Relaxed structures from a DFT study of the aqueous cleavage of the Si-Sb bond of SiH2(OH)-SbH2 (a cluster model of antimony-doped silicon) by OH⁻ with N(CH3)4⁺; 3 further explicit waters, its parts already together

They can include metastable forms and fragments. Learned potentials proposed many of the starting structures.

The reactants' complex (4 C, 24 H, 1 N, 5 O, 1 Sb and 1 Si atoms, singlet), relaxed in B3LYP-D4 in a continuum of water:
36
pbc="F F F"
O 1.988 -0.847 0.56
Si 1.587 -1.892 1.719
Sb 0.128 -0.733 3.557
O 1.671 -1.011 -2.044
C -1.488 0.98 -1.732
N -2.201 0.309 -0.597
C -1.533 -0.997 -0.292
C -2.149 1.19 0.614
C -3.63 0.062 -0.976
O 2.256 1.754 -1.993
O 1.52 1.734 0.735
O 4.502 -0.135 0.01
H 2.197 2.092 1.326
H 0.761 -3.034 1.21
H 2.783 -2.515 2.369
H 0.311 -2.076 4.621
H 1.507 0.039 4.241
H 1.739 -1.017 -1.041
H -1.996 1.927 -1.95
H -1.523 0.317 -2.605
H -0.45 1.161 -1.434
H -1.592 -1.635 -1.182
H -2.05 -1.466 0.553
H -0.486 -0.799 -0.038
H -2.634 2.143 0.372
H -1.099 1.351 0.882
H -2.677 0.688 1.433
H -4.132 -0.433 -0.136
H -3.649 -0.579 -1.864
H -4.105 1.027 -1.19
H 0.73 -1.138 -2.234
H 2.024 1.884 -1.047
H 1.682 0.741 0.728
H 2.061 0.8 -2.134
H 4.374 0.532 -0.681
H 3.574 -0.424 0.241

The products' complex (4 C, 24 H, 1 N, 5 O, 1 Sb and 1 Si atoms, singlet), relaxed in B3LYP-D4 in a continuum of water:
36
pbc="F F F"
O -1.383 1.986 0.784
Si -2.855 1.501 0.163
Sb -0.193 1.542 -3.198
O -2.342 -1.442 2.186
C 2.084 0.753 0.301
N 1.944 -0.718 0.045
C 2.519 -1.048 -1.3
C 2.68 -1.48 1.105
C 0.493 -1.094 0.073
O -3.049 -0.085 0.083
O -0.783 0.591 3.104
O -2.425 -1.403 -2.112
H -1.127 1.563 1.639
H -2.889 2.166 -1.174
H -3.918 2.133 1.01
H 1.347 1.682 -3.95
H 0.206 2.749 -2.047
H -3.143 -1.634 2.697
H 1.536 1.296 -0.477
H 1.662 0.975 1.287
H 3.149 1.011 0.272
H 1.967 -0.487 -2.061
H 2.411 -2.126 -1.468
H 3.578 -0.763 -1.306
H 2.247 -1.226 2.079
H 2.568 -2.552 0.904
H 3.738 -1.193 1.07
H 0.091 -0.852 1.061
H -0.029 -0.521 -0.7
H 0.408 -2.168 -0.124
H -2.661 -0.936 1.363
H -2.655 -0.89 -1.276
H -1.172 0.983 3.901
H -1.359 -0.189 2.89
H -1.777 -0.837 -2.561
H -0.869 2.711 -4.264

An intermediate (4 C, 24 H, 1 N, 5 O, 1 Sb and 1 Si atoms, singlet), relaxed in B3LYP-D4 in a continuum of water:
36
pbc="F F F"
O -1.265 2.796 -0.59
Si -0.175 1.991 -1.766
Sb -1.98 0.19 -2.444
O 3.07 -0.964 -0.164
C -2.029 -0.051 1.689
N -0.781 -0.794 2.06
C 0.321 0.186 2.33
C -0.383 -1.692 0.928
C -1.033 -1.616 3.287
O 1.389 -1.481 -2.264
O 1.073 1.103 -2.844
O 3.635 1.275 -1.884
H -2.056 3.176 -0.999
H 0.745 1.675 -0.64
H -0.016 3.218 -2.611
H -1.736 0.379 -4.14
H -3.308 1.289 -2.475
H 2.54 -0.627 0.574
H -2.313 0.593 2.53
H -1.824 0.554 0.799
H -2.82 -0.781 1.482
H 0.011 0.84 3.153
H 1.223 -0.374 2.604
H 0.495 0.769 1.418
H -0.212 -1.075 0.04
H -1.196 -2.403 0.745
H 0.535 -2.221 1.209
H -0.112 -2.156 3.54
H -1.843 -2.323 3.073
H -1.318 -0.943 4.104
H 2.408 -1.223 -0.853
H 0.509 -1.832 -2.061
H 0.911 1.214 -3.793
H 1.23 -0.526 -2.521
H 2.733 1.28 -2.292
H 3.572 0.554 -1.224

An intermediate (4 C, 24 H, 1 N, 5 O, 1 Sb and 1 Si atoms, singlet), relaxed in B3LYP-D4 in a continuum of water:
36
pbc="F F F"
O 0.812 1.249 2.202
Si 1.652 -0.128 2.501
Sb 2.267 -2.047 -1.492
O -1.85 1.04 2.597
C -0.26 0.783 -3.225
N -0.462 1.436 -1.891
C -1.041 0.443 -0.928
C 0.856 1.926 -1.37
C -1.402 2.594 -2.04
O -1.768 -1.542 1.677
O 1.033 -1.443 1.702
O 0.9 -4.03 2.793
H -0.167 1.243 2.384
H 1.581 -0.487 3.936
H 3.038 0.133 2.061
H 0.797 -2.733 -2.092
H 2.895 -3.633 -1.185
H -2.106 1.065 3.532
H 0.435 -0.056 -3.102
H 0.156 1.525 -3.917
H -1.231 0.425 -3.587
H -0.336 -0.389 -0.821
H -1.998 0.088 -1.328
H -1.189 0.941 0.035
H 1.271 2.639 -2.091
H 0.688 2.41 -0.402
H 1.523 1.064 -1.253
H -2.358 2.219 -2.424
H -1.54 3.057 -1.056
H -0.962 3.312 -2.742
H -2.054 -2.242 2.284
H -1.943 0.092 2.326
H -0.787 -1.607 1.658
H 1.365 -1.618 0.758
H 1.219 -4.605 2.081
H 0.963 -3.125 2.418
